First-principles data

Crystal  Space group  Method  Result
La2WMoC3  Cm  r2SCAN  elastic tensor component C46 -7.1 GPa
GaGeS3  C2/m, No. 12  r2SCAN+rVV10  elastic tensor component C44 14.6 GPa; elastic tensor component C55 11.5 GPa; elastic tensor component C66 10.1 GPa; elastic tensor component C15 4.0 GPa; elastic tensor component C25 0.7 GPa; elastic tensor component C35 -4.6 GPa
SrCa2SbO6  P1, No. 1  r2SCAN  elastic tensor component C45 -2.8 GPa; elastic tensor component C46 -7.4 GPa; elastic tensor component C56 -2.5 GPa
C3H3CsN2O3S  P2_1/c, No. 14  r2SCAN+rVV10  elastic tensor component C44 6.6 GPa; elastic tensor component C55 15.9 GPa; elastic tensor component C66 9.7 GPa; elastic tensor component C15 -1.0 GPa; elastic tensor component C25 3.2 GPa; elastic tensor component C35 1.3 GPa